Calculated properties

Crystal & Space group & Method & Result \\
\hline
SrCd & Pm-3m & DFT-PBEsol & DOS within ~0.2 eV of EF 0.703 states/eV per atom; average Fermi velocity 5.679 10⁵ m/s; Voigt–Reuss–Hill shear modulus 17.77 GPa; E_VRH 44.08 GPa; single-crystal elastic constant C11 44.26 GPa; single-crystal elastic constant C12 20.29 GPa \\
Nb4CN2 & I4/mmm & DFT-r2SCAN & DOS within ~0.2 eV of EF 0.455 states/eV per atom \\